Crystal; Case; Theory; Remark; Result
amorphous In-Ga-Zn oxide (In:Ga:Zn = 1:1:4); "O atom (bonded to 1 In, 1 Ga and 2 Zn; 3.74 Å from the defect) at interstitial H (charge -1; as a hydroxyl; nearest metals Zn at 2.4 Å, Zn at 2.5 Å, Ga at 2.5 Å, Ga at 2.8 Å and In at 3.2 Å)"; DFT-r2SCAN; "such values missed their lab check; a learned potential made the glass; it may ionize in a larger cell; metals trap two of the electrons, and in HSE06 such forms are almost never as stable as charge +1; includes a lasting rearrangement of the glass"; "oxygen-17 quadrupolar coupling C_Q 2.00 MHz; EFG asymmetry parameter η 0.41"
hydroxylated monoclinic HfO2(-111) surface (2.3 terminal OH/nm², 2.3 bridging OH/nm²); Zn atom (bonded to 2 C, and to 2 O of the surface) of intact adsorbed ZnEt2, coverage 0.76 per nm²; r2SCAN ΔSCF on r2SCAN+rVV10 geometries; not checked against measurements; "core-level Zn 2p3/2 binding-energy shift (relative to Zn bonded to 2 C in gaseous ZnEt2) -2.25 eV; initial-state part of the Zn 2p3/2 shift (relative to Zn bonded to 2 C in gaseous ZnEt2) -0.92 eV; final-state (screening) part of the Zn 2p3/2 shift (relative to Zn bonded to 2 C in gaseous ZnEt2) -1.33 eV"
GaN; (v_N + As_N) complex, charge +3, atom: N with 4 Ga at 1.88 to 2.05 Å, 3.2 Å from the defect; r2SCAN ΔSCF; such values missed their lab check; "N 1s core-level shift relative to the perfect crystal 1.33 eV; N 1s BE shift due to initial-state effects, relative to the perfect lattice 1.50 eV; final-state contribution to the N 1s core-level shift relative to the perfect crystal -0.17 eV"
the gas-phase dissociative ionization e⁻ + VO(NH2) → VO + NH2⁺ + 2 e⁻; -; B2GP-PLYP-D3(BJ)//ωB97X-D3(BJ); not checked against measurements; Eth (thermochemical, 0 K) 14.37 eV